Computed values

Calculations on NH* + O* → OH* + N* on Mo(321) with rev-vdW-DF2 (remark: not checked against measurements) yield a reaction energy E_rxn, non-interacting separate adsorbates of 0.52 eV.